Computed values

Within transition-state theory on HSE06-D3(BJ)//r2SCAN+rVV10 with a ωB97M-V cluster correction, the reaction SiH3(g) + Cl* → SiH3Cl(g) (abstraction by a radical) at a surface Si atom on Cl/Si(110) (1.25 nm² surface cell) (remark: r2SCAN+rVV10 missed its lab check on barriers; a barrierless path may exist; includes the strain of a crowded layer) is found to have a decadic logarithm of the rate per available site in 1/s, from the gas phase over the barrier, at 1 Torr and 400 °C of 3.2, a decadic logarithm of the rate per available site in 1/s, from the gas phase over the barrier, at 1 Torr and 600 °C of 3.5, a decadic logarithm of the rate per available site in 1/s, from the gas phase over the barrier, at 1 Torr and 800 °C of 3.7 and a decadic logarithm of the rate per available site in 1/s, from the gas phase over the barrier, at 1 Torr and 1000 °C of 3.9.